{"compound": "amorphous 1:1:4 indium-gallium-zinc oxide", "system": "Ga atom (bonded to 4 O; 3.74 Å from the defect) at an O vacancy (charge 0; the missing O was bonded to 2 In and 2 Zn; nearest metals In at 1.8 Å, In at 2.2 Å, Zn at 2.4 Å, Zn at 3.0 Å and Zn at 3.4 Å)", "method": "r²SCAN", "remark": "such values missed their lab check; a learned potential made the glass; it may ionize in a larger cell", "gallium-71 quadrupolar coupling C_Q [MHz]": 13.2, "quadrupolar asymmetry parameter η_Q": 0.70}
{"compound": "Ga2O3 in the amorphous phase", "system": "Ga atom (with a share of the trapped electrons; neighbours O at 1.92, 1.97, 2.00 and 2.10 Å; nearest metal Ga at 2.43 Å; 5.37 Å from the defect) at interstitial H (charge -1; as a hydroxyl; nearest metals Ga at 2.4 Å, Ga at 2.4 Å, Ga at 2.5 Å, Ga at 2.8 Å and Ga at 3.2 Å)", "method": "HSE06 on r2SCAN geometries", "remark": "such values missed their lab check; a learned potential made the glass; metals trap two of the electrons, and in HSE06 such forms are almost never as stable as charge +1; includes a lasting rearrangement of the glass; the sign means little, as η is near 1", "gallium-71 quadrupolar coupling C_Q [MHz]": -22.4, "quadrupolar asymmetry parameter η_Q": 0.95}
{"compound": "InGaZnO4 in the amorphous phase", "system": "Ga atom (bonded to 5 O at 1.82 to 2.28 Å), defect-free, melt-quenched sample 2", "method": "LAK on r2SCAN geometries", "remark": "such values missed their lab check; a learned potential made the glass", "gallium-71 quadrupolar coupling C_Q [MHz]": 23.3}
{"compound": "amorphous 1:4:1 indium-gallium-zinc oxide", "system": "Ga atom (bonded to 4 O; 3.18 Å from the defect) at interstitial H (charge -1; as a hydroxyl; nearest metals Ga at 2.4 Å, Zn at 2.6 Å, In at 2.8 Å, In at 2.9 Å and Ga at 3.2 Å)", "method": "r²SCAN", "remark": "such values missed their lab check; a learned potential made the glass; metals trap two of the electrons, and in HSE06 such forms are almost never as stable as charge +1; the sign means little, as η is near 1", "gallium-71 quadrupolar coupling C_Q [MHz]": 12.3, "quadrupolar asymmetry parameter η_Q": 0.91}
{"compound": "amorphous 1:1:2 indium-gallium-zinc oxide", "system": "Ga atom (bonded to 4 O; 4.00 Å from the defect) at an O vacancy holding one H (charge +1; as H on metal; the missing O was bonded to 1 In and 2 Zn; nearest metals Zn at 1.8 Å, Zn at 1.9 Å, In at 2.8 Å, Zn at 2.8 Å and Zn at 3.3 Å)", "method": "HSE06 on r2SCAN geometries", "remark": "such values missed their lab check; a learned potential made the glass; the sign means little, as η is near 1", "gallium-71 quadrupolar coupling C_Q [MHz]": 18.1}
{"compound": "amorphous ternary oxide containing gallium and zinc in a mole ratio of 1 to 2", "system": "Ga atom (bonded to 4 O; 3.76 Å from the defect) at an O vacancy (charge +2; the missing O was bonded to 1 Ga and 2 Zn; nearest metals Zn at 2.1 Å, Ga at 2.5 Å, Zn at 2.5 Å, Ga at 2.6 Å and Ga at 3.7 Å)", "method": "r²SCAN", "remark": "such values missed their lab check; a learned potential made the glass", "gallium-71 quadrupolar coupling C_Q [MHz]": 8.8, "quadrupolar asymmetry parameter η_Q": 0.78}
{"compound": "amorphous ternary oxide containing indium and gallium in a mole ratio of 1 to 1", "system": "Ga atom (bonded to 5 O; 3.93 Å from the defect) at interstitial H (charge +1; as a hydroxyl; nearest metals Ga at 2.4 Å, In at 2.6 Å, Ga at 2.9 Å, In at 3.0 Å and In at 3.2 Å)", "method": "LAK on r2SCAN geometries", "remark": "such values missed their lab check; a learned potential made the glass", "gallium-71 quadrupolar coupling C_Q [MHz]": -14.1}
{"compound": "amorphous In-Ga-Zn oxide (In:Ga:Zn = 10:1:1)", "system": "Ga atom (bonded to 4 O; 3.59 Å from the defect) at an O vacancy holding two H (charge +2; as one H on metal and a hydroxyl; the missing O was bonded to 3 In; nearest metals In at 1.8 Å, In at 2.3 Å, In at 2.3 Å, In at 3.2 Å and In at 3.6 Å)", "method": "LAK on r2SCAN geometries", "remark": "such values missed their lab check; a learned potential made the glass", "gallium-71 quadrupolar coupling C_Q [MHz]": 13.0}
{"compound": "amorphous In-Ga-Zn oxide (In:Ga:Zn = 5:1:3)", "system": "Ga atom (bonded to 4 O; 3.91 Å from the defect) at interstitial H (charge -1; as H on metal; nearest metals Zn at 1.7 Å, Zn at 1.8 Å, Zn at 1.9 Å, In at 3.3 Å and In at 3.3 Å)", "method": "LAK on r2SCAN geometries", "remark": "such values missed their lab check; a learned potential made the glass; usually not the lowest form at this charge", "gallium-71 quadrupolar coupling C_Q [MHz]": 11.4}
{"compound": "amorphous ternary oxide containing indium and gallium in a mole ratio of 1 to 5", "system": "Ga atom (bonded to 4 O at 1.82 to 1.88 Å) (the 2nd highest in coupling of 3 such), defect-free, melt-quenched sample 1", "method": "HSE06 on r2SCAN geometries", "remark": "such values missed their lab check; a learned potential made the glass", "gallium-71 quadrupolar coupling C_Q [MHz]": -14.2}
{"compound": "amorphous 2:2:1 indium-gallium-zinc oxide", "system": "Ga atom (bonded to 4 O at 1.82 to 1.89 Å), defect-free, melt-quenched sample 6", "method": "LAK on r2SCAN geometries", "remark": "such values missed their lab check; a learned potential made the glass", "gallium-71 quadrupolar coupling C_Q [MHz]": 12.7}
{"compound": "amorphous ternary oxide containing indium and gallium in a mole ratio of 1 to 2", "system": "Ga atom (bonded to 5 O; 2.66 Å from the defect) at interstitial H (charge -1; as a hydroxyl; nearest metals Ga at 2.5 Å, In at 2.6 Å, Ga at 2.7 Å, In at 2.7 Å and In at 3.5 Å)", "method": "LAK on r2SCAN geometries", "remark": "such values missed their lab check; a learned potential made the glass; metals trap two of the electrons, and in HSE06 such forms are almost never as stable as charge +1; includes a lasting rearrangement of the glass", "gallium-71 quadrupolar coupling C_Q [MHz]": 12.7}
{"compound": "amorphous In-Ga-Zn oxide (In:Ga:Zn = 1:2:1)", "system": "Ga atom (bonded to 4 O; to 5 O without the defect; 2.62 Å from the defect) at an O vacancy (charge 0; the missing O was bonded to 3 Ga; nearest metals Ga at 1.5 Å, Ga at 1.7 Å, Ga at 2.6 Å, Ga at 3.4 Å and Zn at 3.4 Å)", "method": "r²SCAN", "remark": "such values missed their lab check; a learned potential made the glass", "gallium-71 quadrupolar coupling C_Q [MHz]": -13.7, "quadrupolar asymmetry parameter η_Q": 0.61}
{"compound": "amorphous Ga-Zn oxide (Ga:Zn = 1:1)", "system": "Ga atom (bonded to 4 O at 1.81 to 1.85 Å), defect-free, quenched sample 1", "method": "r2SCAN with semicore states", "remark": "such values missed their lab check; a learned potential made the glass", "gallium-71 quadrupolar coupling C_Q [MHz]": -3.6}
{"compound": "amorphous 1:3:6 indium-gallium-zinc oxide", "system": "Ga atom (bonded to 4 O; 3.37 Å from the defect) at interstitial H (charge -1; as a hydroxyl; nearest metals Ga at 2.3 Å, Zn at 2.4 Å, Zn at 2.5 Å, Zn at 2.6 Å and Zn at 2.6 Å)", "method": "HSE06 on r2SCAN geometries", "remark": "such values missed their lab check; a learned potential made the glass; metals trap two of the electrons, and in HSE06 such forms are almost never as stable as charge +1; includes a lasting rearrangement of the glass", "gallium-71 quadrupolar coupling C_Q [MHz]": -13.1}
{"compound": "amorphous In-Ga oxide (In:Ga = 3:1)", "system": "Ga atom (bonded to 4 O at 1.82 to 1.89 Å), defect-free, quenched sample 4", "method": "r²SCAN", "remark": "such values missed their lab check; a learned potential made the glass", "gallium-71 quadrupolar coupling C_Q [MHz]": 19.8, "quadrupolar asymmetry parameter η_Q": 0.51}